Computed values

r²SCAN predicts that Al$_{2}$Pt$_{5}$Si [#55] has a real part of the dielectric constant at a wavelength of 633 nm of -1.8 and an ε″(633 nm) of 15.

r²SCAN predicts that NbTaZr [#74] has a real part of the dielectric constant at a wavelength of 633 nm of 5.8 and an ε″(633 nm) of 30.

r²SCAN gives Rh2IrSe6 [C2/m] a real part of the dielectric constant at a wavelength of 633 nm of 19 and an ε″(633 nm) of 19.

r²SCAN gives Sn$_{9}$MgCa$_{2}$ [#123] a real part of the dielectric constant at a wavelength of 633 nm of -34 and an ε″(633 nm) of 19.

r²SCAN gives Ta2CrFe [Cmcm, #63] a real part of the dielectric constant at a wavelength of 633 nm of 2.8 and an ε″(633 nm) of 32.

r²SCAN predicts that hexagonal Fe$_{3}$Ge has a real part of the dielectric constant at a wavelength of 633 nm of 0.53 and an ε″(633 nm) of 22.

r²SCAN gives CaAu10Zn2 [Fmmm] a real part of the dielectric constant at a wavelength of 633 nm of -16 and an ε″(633 nm) of 11.

r²SCAN predicts that CuIrLa$_{2}$Ge$_{4}$ [#38] has a real part of the dielectric constant at a wavelength of 633 nm of -0.14 and an ε″(633 nm) of 16.

r²SCAN gives Rh$_{9}$HfSc$_{2}$ [#123] a real part of the dielectric constant at a wavelength of 633 nm of -20 and an ε″(633 nm) of 23.

r²SCAN gives In$_{8}$AgSr$_{2}$ [#123] a real part of the dielectric constant at a wavelength of 633 nm of -22 and an ε″(633 nm) of 17.

r²SCAN gives RuSmSi [#129] a real part of the dielectric constant at a wavelength of 633 nm of 6.3 and an ε″(633 nm) of 13.

r²SCAN predicts that BiTiSb [#46] has a real part of the dielectric constant at a wavelength of 633 nm of 9.9 and an ε″(633 nm) of 30.

r²SCAN gives Zr2CoH5 [P4/ncc] a real part of the dielectric constant at a wavelength of 633 nm of 4.5 and an ε″(633 nm) of 19.

r²SCAN predicts that CuLa$_{2}$N [#63] has a real part of the dielectric constant at a wavelength of 633 nm of -3.0 and an ε″(633 nm) of 9.0.

r²SCAN gives In$_{2}$Y [#141] a real part of the dielectric constant at a wavelength of 633 nm of -8.9 and an ε″(633 nm) of 24.

r²SCAN gives ZrHf$_{3}$Sc$_{4}$N$_{8}$ [#166] a real part of the dielectric constant at a wavelength of 633 nm of -5.2 and an ε″(633 nm) of 0.87.

r²SCAN gives La3RhAl [C2/m] a real part of the dielectric constant at a wavelength of 633 nm of -3.4 and an ε″(633 nm) of 21.

r²SCAN gives La2PdZn4Ga3 [P-4m2] a real part of the dielectric constant at a wavelength of 633 nm of -4.5 and an ε″(633 nm) of 22.

r²SCAN gives Ba2Au6ZnSn [C2/m, #12] a real part of the dielectric constant at a wavelength of 633 nm of -7.6 and an ε″(633 nm) of 16.

r²SCAN predicts that Mn6FeSnN2 [P4/mmm] has a real part of the dielectric constant at a wavelength of 633 nm of 1.9 and an ε″(633 nm) of 17.

r²SCAN gives Zn$_{4}$Ag$_{2}$Pd$_{2}$Ba$_{3}$ [#164] a real part of the dielectric constant at a wavelength of 633 nm of -6.6 and an ε″(633 nm) of 14.

r²SCAN gives Al$_{6}$Au$_{12}$Sr [#166] a real part of the dielectric constant at a wavelength of 633 nm of -22 and an ε″(633 nm) of 15.

r²SCAN gives UAsSe [P4/nmm] a real part of the dielectric constant at a wavelength of 633 nm of 1.3 and an ε″(633 nm) of 5.2.

r²SCAN predicts that Ni$_{6}$ScB$_{4}$ [#121] has a real part of the dielectric constant at a wavelength of 633 nm of -6.8 and an ε″(633 nm) of 20.